Within HSE06 on r2SCAN geometries, an H atom (of a hydroxyl; nearest O at 0.971 and 1.97 Å; its O has Ga at 1.92 Å (which has 5 O), Zn at 2.01 Å (4 O), In at 2.50 Å (5 O)) at interstitial H (charge -1; as a hydroxyl; nearest metals Zn at 2.4 Å, Ga at 2.4 Å, Ga at 2.5 Å, In at 2.7 Å and Zn at 2.7 Å) in amorphous InGaZnO4 (cooled at 270 K/ps) (remark: such values missed their lab check, which had only other elements; a learned potential made the glass; the structure isn't a minimum in HSE06; it may ionize in a larger cell; metals trap two of the electrons, and in HSE06 such forms are almost never as stable as charge +1) is found to have a ²H C_Q of 0.279 MHz and an asymmetry parameter of the nuclear quadrupole interaction of 0.05.